First-principles data

crystal & space group & system & method & remark & thermopower S with 1e+18 carriers/cm³ at 900 K [μV K⁻¹] & thermopower S with 1e+19 carriers/cm³ at 900 K [μV K⁻¹] & thermopower S with 1e+20 carriers/cm³ at 900 K [μV K⁻¹] & thermopower S with 1e+21 carriers/cm³ at 900 K [μV K⁻¹] \\
\hline
sodium hexafluorophosphate (NaPF₆) & #225 & mobile holes (h⁺) & HSE06 + SOC & The holes are so heavy that they may hop rather than move in bands, which the calculation assumes & 918 & 720 & 521 & 322 \\
Zr(AsO₄)F & #12 & mobile holes (h⁺) & r2SCAN + SOC & The holes are so heavy that they may hop rather than move in bands, which the calculation assumes & 862 & 663 & 465 & 266 \\
sodium tetrathiostannate (Na₄SnS₄) & #114 & CB electrons & r2SCAN + SOC & - & -512 & -316 & -142 & -43 \\
Hf₂TiPd₄As₄ & #6 & CB electrons & r2SCAN + SOC & The undoped crystal's own electrons and holes change the coefficient by 10 μV/K or more up to 10²⁰ per cm³ at 300 K, up to 10²¹ at 600 K and up to 10²¹ at 900 K, and the second set's often at heavier doping and lower temperature too. Those values, of which some even have their sign reversed, hang on the overlap, and on giving electrons and holes the same relaxation time. r2SCAN can close a real gap. HSE06 gives these bands no gap & 29 & 29 & 21 & -34 \\